formula; symmetry; case; functional; remark; result
BaZn2Al5; Immm; -; DFT (PBEsol); -; DOS near EF (about ±0.4 eV) 0.316 states/eV per atom
Ti6Bi2N; P-3m1; neutral oxygen interstitial defect, calculated in a cell of 27 atoms; DFT (PBEsol); -; DOS near EF (about ±0.4 eV) 1.020 states/eV per atom
FeGaGe; Fddd; -; DFT (PBEsol); -; "DOS near EF (about ±0.4 eV) 0.500 states/eV per atom; electron spin polarization in an energy window around EF -21.94 %; maximum local spin moment 1.196 μ_B"
alpha-Li2IrO3; C2/m; rhodium substitutional on iridium, 1 of 6 replaced; DFT (PBEsol); -; DOS near EF (about ±0.4 eV) 0.309 states/eV per atom
LaPt2Zn4; P42/mnm; -; r2SCAN+SOC; -; DOS near EF (about ±0.4 eV) 0.375 states/eV per atom
PrRu4As12; Im-3; Mn substituting for Ru, 1 in 8; hybrid DFT (HSE06); -; "DOS near EF (about ±0.4 eV) 0.280 states/eV per atom; electron spin polarization in an energy window around EF 56.32 %; total spin magnetic moment of the cell 7.384 μ_B; maximum local spin moment 3.170 μ_B"
Ti3W; Cmcm; neutral titanium vacancy (14-fold site), calculated in a cell of 32 atoms; r2SCAN+rVV10; -; DOS near EF (about ±0.4 eV) 1.373 states/eV per atom
VF3; Pm-3m; neutral vanadium interstitial, calculated in a cell of 32 atoms; DFT (r2SCAN); doubtful; "DOS near EF (about ±0.4 eV) 0.659 states/eV per atom; electron spin polarization in an energy window around EF 100 %; total spin magnetic moment of the cell 21 μ_B; maximum local spin moment 2.835 μ_B"
Ti2TaC2N; P-3m1; -; DFT (PBEsol); -; DOS near EF (about ±0.4 eV) 0.346 states/eV per atom
Nb3MoN4; Amm2; -; DFT (r2SCAN); -; DOS near EF (about ±0.4 eV) 0.290 states/eV per atom
IrAl3; P63/mmc; Ga substituting for Ir, 12.5% Ga; DFT (PBEsol); doubtful; DOS near EF (about ±0.4 eV) 0.303 states/eV per atom
TiMo3Se8; Pmm2; -; hybrid DFT (HSE06); -; DOS near EF (about ±0.4 eV) 0.215 states/eV per atom
Si4CGe3; Pmm2; phosphorus substitutional on silicon (site 8 of 8), x_P = 12.5%; DFT (r2SCAN); -; DOS near EF (about ±0.4 eV) 0.097 states/eV per atom
In3SbTe2; P-3m1; Se substituting for Te, 1 in 8; DFT (r2SCAN); -; DOS near EF (about ±0.4 eV) 0.314 states/eV per atom
Mg2CrMn3S8; R-3m; neutral chromium-on-magnesium antisite, calculated in a cell of 28 atoms; hybrid DFT (HSE06); -; "DOS near EF (about ±0.4 eV) 0.221 states/eV per atom; electron spin polarization in an energy window around EF 99.99 %; total spin magnetic moment of the cell 34 μ_B; maximum local spin moment 3.946 μ_B"
BaTi4O6; P4/mmm; neutral oxygen vacancy (4-fold site), calculated in a cell of 33 atoms; DFT (PBEsol); -; DOS near EF (about ±0.4 eV) 0.532 states/eV per atom